Computed values

Zr3Cr2N5 (space group C2/m), neutral Va_{Cr} center, 30-atom supercell by r²SCAN → mean outward shift of the defect site's first shell of neighbours 0.156 Å, largest shift of a host atom 0.202 Å
palladium phosphide sulfide (PdPS) (space group P213) by GGA-PBEsol → formation energy -0.47 eV per atom
Ti2CoAu (space group P21/m) by GGA-PBEsol → volume 14.7 Å³ per atom
LaCu4Al8 (space group Immm) by r²SCAN → density of states within about 0.4 eV of the Fermi level 0.270 states/eV per atom
Sr3CaAl8 (space group Cm), neutral Va_{Al} center (site 1 of 4), 36-atom supercell by r2SCAN-L → density of states within about 0.4 eV of the Fermi level 0.496 states/eV per atom
PdRh3Ni (space group Cm) by r²SCAN → mean distance from Rh to its 12 nearest neighbours 2.666 Å, mean distance from Pd to its 12 nearest neighbours 2.674 Å
Ba2SrMnS4O2 (space group I4/mmm) by SevenNet-l3i5 (machine-learned potential) → highest zone-centre vibration of the computed cell 518.3 cm⁻¹
Zn6S5Se (space group C222) by HSE → formation energy -0.95 eV per atom